Simulation summary

crystal	space group	method	remark	volume [Å3/atom]
Pd2AsTe	P2_1/c, No. 14	DFT-r2SCAN	-	19.7
Zn3Cd5Te8 (zinc cadmium telluride)	P1, No. 1	bond-order (force field)	doubtful: it relaxed to a cell whose proportions differ from the given one's by over 8%	39.0
intermetallic Ti6Mo2Al3Co	Cmmm, No. 65	DFT-PBEsol	-	15.1
intermetallic Zr2Ag2InSn3	Fmmm, No. 69	DFT-HSE06	-	21.2
intermetallic ScAgGa	Immm, No. 71	r2SCAN+D3(BJ)-ATM	-	18.2
UWN4	P4/mmm	PET-OMat-S (machine-learned potential)	-	11.0
Sc3Sn2Si3	P-62m	PET-OMAD-S (machine-learned potential)	-	19.5
FeAg4Pd2Cu2	Cm	DFT-PBEsol	-	14.5
BaSn2Ge	I-42m	DFT-r2SCAN	-	29.6
Ba2CdAsBi	Cmc2_1, No. 36	DFT-r2SCAN	-	36.4
Hf4Cu4Sn2Si2AsP3	Fmm2, No. 42	DFT-r2SCAN	-	16.3
NbW3Co3NiGe4	Pm	DFT-r2SCAN	-	13.4